Simulation summary

At the ωB97M-V//r²SCAN+rVV10 level, the reaction SnCl4 → SnCl3* + Cl* (opening one of the surface's Si-O bonds) on dried non-crystalline SiO2 featuring exposed, strained Si sites and free OH groups at an areal density of 1.4 nm⁻² (1.45 nm² surface unit cell) (remark: r2SCAN+rVV10 missed its lab check on barriers; an unconfirmed saddle; one patch of a glass that a learned potential made; the slab has a lower form) shows an activation barrier relative to the adsorbed state of 0.60 eV and an apparent barrier (transition state vs. separated reactants) of -0.30 eV.

At the r²SCAN+rVV10 level, the reaction Ru(chd)(CO)3 → C9H7O3Ru* + H* (by C-H scission, on the surface's metal atoms; Ru(chd)(CO)3 = tricarbonyl(1,3-cyclohexadiene)ruthenium) at a full inhibitor layer of acetylacetone (enol) (bound by Hacac → C5H7O2* + ½ H2; 3.4 per nm²) on bare TiN(100) (1.78 nm² cell) (remark: not checked against measurements; from a constrained structure, not a true saddle; its electronic state is in doubt) shows an activation barrier relative to the adsorbed state of 5.05 eV.

At the RPBE//r²SCAN+rVV10 level, the reaction Ru(EtCp)2 → Ru(EtCp)* + EtCp* (Ru(EtCp)2 = bis(ethylcyclopentadienyl)ruthenium) on Mo(110) (clean surface) (1.12 nm² surface unit cell) (remark: r2SCAN+rVV10 missed its lab check on barriers; a higher saddle may lie on the way; crowded by its periodic images; the adsorbed molecule has a nearly broken bond) shows an activation barrier relative to the adsorbed state of 0.55 eV.

At the ωB97M-V//r²SCAN+rVV10 level, the etch step *Al + *OH + HCl(g) → *Al-Cl + H2O(g) (HCl turning OH into H2O) on a-Al2O3 surface, OH coverage 7.2 nm⁻² (surface unit cell of 1.11 nm²) (remark: not checked against measurements; a higher saddle may lie on the way; one patch of a glass that a learned potential made; the saddle covers only a later part of the step; the surface is metastable, as it has a lower form) shows a reaction barrier with respect to the path's starting point of 0.18 eV, an energy of the transition state relative to the isolated reactants of -0.46 eV and a max_(i<j) (E_j − E_i) along the reaction path, including desorption of 0.36 eV.

According to r²SCAN+rVV10, the etch step (*Si)2Si(OH)2 + H2O(g) → (*Si)Si(OH)3 + *SiH (H2O breaking the Si-Si back bond; once the site has reacted with 1 H2O) on Si0.5Ge0.5(100)-(2×1), with one H on each dimer atom (at the Si that starts bonded to O at 1.64, O at 1.65, Si at 2.36 and Si at 2.36 Å, whose 2.36 Å bond breaks, 1.22 nm² cell) (remark: this method missed its lab check on barriers; one random arrangement of the alloy) has an E_a (from the adsorbed state) of 1.30 eV, an E(TS) − E(separated reactants) of 0.78 eV and a backward barrier of 1.72 eV.

According to HSE06-D3(BJ)//r²SCAN+rVV10, the reaction H2O(g) → OH* + H* (dissociative adsorption) at the two atoms of one dimer (bare Si and bare Si) on otherwise Cl-covered Si(001)-2×1 (2.36 nm² cell) (remark: r2SCAN+rVV10 missed its lab check on barriers) has an activation energy E_a measured from the adsorbed state of 0.50 eV, a ΔE‡ relative to separated reactants of -0.66 eV and a reverse activation barrier E_a,r of 2.11 eV.

At the rev-vdW-DF2//r²SCAN+rVV10 level, the reaction SiHCl(g) + H* → SiH2Cl* (insertion in a surface bond) at a surface C atom at a step's edge on H-covered 4H-SiC(0001) with bilayer steps (2.62 nm² cell) (remark: not checked against measurements) shows an E_a from the adsorbed state of 1.48 eV, an apparent activation energy (TS relative to the separated reactants) of 0.86 eV and a reverse activation barrier E_a(rev) of 2.56 eV.

According to rev-vdW-DF2//r²SCAN+rVV10, the reaction H2(g) + Br* → H* + HBr(g) (exchange with a surface group; the two bonds swap partners) at a surface Ge atom on Br-covered Ge(111) (surface cell area 1.25 nm²) (remark: not checked against measurements; a higher saddle may lie on the way) has an E_a from the adsorbed state of 1.36 eV, an apparent activation energy (TS relative to the separated reactants) of 2.00 eV, a reverse activation barrier measured from the adsorbed final state of 1.52 eV and a ΔE‡_overall, largest rise from any state to a subsequent one, desorption step included of 2.00 eV.